Formula	Symmetry	System	Method	Result
monoclinic W₃NbS₄Te₄	Pm	+1.2% biaxial strain parallel to (010)	PBE+D3(BJ)	average volume per atom 22.0 A^3/atom
InGaS2	-	sheet	PBEsol	average in-plane Young's modulus of the sheet 67.16 N/m